Computed values

We ran PBEsol on Li4CdN2 (R-3m) and found that its m_e* is 0.62 m0.
We ran r²SCAN on Mg2CdZn2O5 (R3m) and found that its m_e* is 0.26 m0.
We ran HSE06 on Ag2RbPS4 (I-42m) and found that its m_e* is 0.26 m0.
When Ba2SrZn3O6 (C2) is calculated with HSE06, the m_e* is 0.38 m0.
When In5AlP4As2 (P3m1) is calculated with r²SCAN (remark: doubtful), the m_e* is 0.23 m0.
We ran optB88-vdW on HfSi2C3 (P3m1) (remark: doubtful) and found that its m_e* is 0.68 m0.
We ran r²SCAN on Sr2NiI6 (C2/m) and found that its m_e* is 1.70 m0.
We ran MS0 on Ba3OS2 (P-3m1) and found that its m_e* is 0.48 m0.
We ran SOGGA11 on SrZn2P2 (I4/mmm) and found that its m_e* is 0.26 m0.
When NaAsS2 (C2/c) is calculated with N12, the m_e* is 0.43 m0.
We ran optB88-vdW on Mg3CdAs8 (C222) and found that its m_e* is 0.16 m0.
We ran vdW-DF-C09 on Rb2LiInBr2Cl4 (P-1) and found that its m_e* is 0.63 m0.
We ran SCAN on NaAg3TiSe4 (P-43m) (remark: doubtful) and found that its m_e* is 1.74 m0.
When NbRhGe (F-43m) is calculated with LMBJ, the m_e* is 0.20 m0.
We ran r²SCAN on ZnZrPbO5 (P-1) and found that its m_e* is 0.38 m0.
When KNbSe3 (R-3) is calculated with mTASK, the m_e* is 1.69 m0.